Simulation summary

α-cristobalite SiO$_{2}$(101) surface with 4.9 single silanol groups per nm², F atom (in C5HCuF6O2; bonded to C; one of 6 alike) of the adsorbed product of the step O-H* + Cu(hfac)2 → O-Cu(hfac)* + Hhfac, 0.61 nm⁻² coverage by r2SCAN on r2SCAN+rVV10 geometries (remark: the product may have lower forms) => F Bader charge (ground state) -0.65 e, Bader charge on F in the core-hole state, including the charge of the hole 0.08 e, change in adsorbate Bader electron population from the ground state to the core-hole state (overestimates electron transfer) 0.15, range of initial-state F 1s core-level shifts among like atoms (max − min) 0.14 eV
bare, unpassivated (-111) surface of the monoclinic polymorph of ZrO$_{2}$, F atom (bonded to W; F-W 1.85 Å) of intact adsorbed WF6, 0.75 nm⁻² coverage by r2SCAN on r2SCAN+rVV10 geometries (remark: at best metastable, as a reacted form is lower) => F Bader charge (ground state) -0.57 e
4H-carborundum, F–Ti defect pair (F$_{i}$–Ti$_{Si}$), 4H polytype, charge +1, on the Si site with 4 C at 1.88 to 1.89 Å, atom: F with 1 C at 1.45 Å and 1 Ti at 1.86 Å, part of the defect by DFT-r2SCAN => net Bader charge on F in the ground state -0.71 e
fluorinated (-111) face of monoclinic-phase HfO$_{2}$ carrying 18.3 fluorine atoms per square nanometer, surface F atom (bonded to 2 Hf; 0.3 Å below the adsorbate-free surface's top heavy atom; one of 2 alike) beside intact adsorbed Hf(NEtMe)4, 0.76 nm⁻² coverage by r2SCAN on r2SCAN+rVV10 geometries (remark: the surface is metastable, as it has a lower form; a bond of the surface opens) => F Bader charge (ground state) -0.75 e, Bader charge on F in the core-hole state, including the charge of the hole -0.01 e, range of initial-state F 1s core-level shifts among like atoms (max − min) 0.29 eV
TiN (titanium mononitride) (space group Fm-3m), (100) cleavage through a layer of substitutional F on N sites, F coverage 2.79 nm⁻², i.e. 1 per 4 surface primitive cells, neutral supercell, cut at a 2.12 Å interplanar spacing, both faces Ti/N-terminated, pre-cleavage state with F embedded in the bulk by DFT-r2SCAN => net Bader charge of fluorine -0.89 e, shortest fluorine-titanium distance 2.278 Å, out-of-plane expansion at the sheet 0.08 Å